Simulation summary

| Compound | Space group | System | Method | Remark | Result |
|---|---|---|---|---|---|
| amorphous indium gallium zinc oxide with an atomic ratio of In:Ga:Zn = 10:1:1 | - | In atom (bonded to 6 O; 3.96 Å from the defect) at interstitial H (charge -1; as H on metal; nearest metals In at 1.8 Å, Zn at 2.2 Å, In at 2.8 Å, In at 3.2 Å and In at 3.2 Å) | r2SCAN | such values missed their lab check, which had only other elements; a learned potential made the glass; usually not the lowest form at this charge; includes a lasting rearrangement of the glass | ¹¹⁵In quadrupolar coupling constant C_Q 268 MHz; EFG tensor asymmetry 0.50 |
| initially bare Si(111), with adatoms and rest atoms (2×2), after adsorbing 7.8 HCl per nm² | - | 1.53 nm² cell | r²SCAN+rVV10 | a rebuilt layer, which a real surface needn't reach | average Bader charge on added Cl atoms coordinated to 1 Si -0.76 e; ⟨d(Cl–Si)⟩ for added Cl bonded to 1 Si 2.053 Å |
| hexagonal gallium nitride | - | Fe substituting for Ga paired with a Li interstitial (Fe(Ga)–Li(i)), charge 0, spin 2, about Cs symmetry, nucleus: Li with 3 N at 1.89 to 1.98 Å, 1 Fe at 2.33 Å and 5 Ga at 2.34 to 2.45 Å, part of the defect, 2.33 Å from the atom with the most spin | HSE06 | - | smallest-magnitude principal value of the ⁷Li hyperfine tensor -2.51 MHz; ⁷Li principal hyperfine coupling constant of intermediate magnitude -2.70 MHz; ⁷Li principal hyperfine coupling constant of largest magnitude 3.55 MHz |
| amorphous In-Ga oxide (In:Ga = 2:1) | - | In atom (with a share of the trapped electrons; neighbours O at 2.05, 2.25 and 2.35 Å; H at 2.23 Å; nearest metal In at 2.91 Å; 1.71 Å from the defect) at an O vacancy with one H 2.6 Å away (charge -1; as H on metal; the missing O was bonded to 3 In and 1 Ga; the metals nearest to the vacant site are In at 1.7 Å, Ga at 2.2 Å, In at 2.2 Å, Ga at 2.5 Å and Ga at 3.5 Å) | HSE06 on r²SCAN geometries | such values missed their lab check, which had only other elements; a learned potential made the glass; metals trap two of the electrons, and in HSE06 such forms are almost never as stable as charge +1 | ¹¹⁵In quadrupolar coupling constant C_Q -461 MHz; EFG tensor asymmetry 0.77 |
| cubic C (carbon) | Fd-3m, cubic | substitutional Be impurity paired with a substitutional Sn impurity (BeC–SnC), charge -1, spin 1/2, about C3v symmetry, nucleus: C with 3 C at 1.52 Å, 1 Be at 1.62 Å and 1 Sn at 2.46 Å, 1.62 Å from the atom with the most spin, mean of 3 alike | DD-PBE0 on HSE06 geometries | - | carbon-13 contact hyperfine coupling 4.75 MHz; ¹³C anisotropic hyperfine parameter b (A∥ = a + 2b) 6.80 MHz; net unpaired spin inside the atomic Voronoi polyhedron 0.059 electrons |
| anatase TiO2(001) hydroxylated to 4.7 terminal OH groups/nm² | - | surface O atom (bonded to Ti, and to Si of the adsorbate; accepting an H bond from O; 0.1 Å above the adsorbate-free surface's top heavy atom) beside the adsorbed product of the step O-H* + SiH2Cl2 → O-SiH2Cl* + HCl, surface coverage 0.78 nm⁻² | HSE06 ΔSCF on r²SCAN+rVV10 geometries | its lab check passed, but had no case like this; the real surface's full reconstruction is left out; the product may have lower forms | O 1s binding energy (referenced to the vacuum level of the adsorbate-free surface, calibrated to one measured line) 536.69 eV; O 1s relative binding energy (substrate line set to zero) 0.94 eV |
| amorphous indium gallium zinc oxide with an atomic ratio of In:Ga:Zn = 2:1:1 | - | Ga atom (bonded to 4 O; 2.68 Å from the defect) at interstitial H (charge +1; as a hydroxyl; nearest metals Zn at 2.5 Å, In at 2.5 Å, Ga at 2.7 Å, In at 2.7 Å and In at 2.9 Å) | HSE06 on r²SCAN geometries | such values missed their lab check; a learned potential made the glass; includes a lasting rearrangement of the glass | C_Q (e²qQ/h) of ⁷¹Ga 17.5 MHz |
| Ni4 cluster on Pt(111) | - | lowest-energy flat-lying configuration | r²SCAN+rVV10 | - | minimum Ni-Ni interatomic distance in the cluster 2.37 Å; shortest adsorbate–Pt(surface) distance 2.44 Å; Q_Bader of the cluster 1.27 e; Hirshfeld net spin population N↑ − N↓ of the cluster 4.5 μB; cluster–substrate binding energy excluding the relaxation of the detached cluster (positive = bound) 10.61 eV |